Computed values

Al5As3Bi2 (R3m) / DFT-r2SCAN / E_f -0.3 eV atom⁻¹